## amorphous Ga-Zn oxide (Ga:Zn = 1:1), Ga atom (bonded to 5 O; to 4 O without the defect; 3.21 Å from the defect) at interstitial H (charge -1; as H on metal; nearest metals Ga at 1.5 Å, Zn at 2.8 Å, Zn at 2.9 Å, Ga at 3.1 Å and Ga at 3.2 Å)
LAK on r²SCAN geometries results
remark: such values missed their lab check; a learned potential made the glass; usually not the lowest form at this charge
quadrupole coupling C_Q of ⁷¹Ga: -15.8 MHz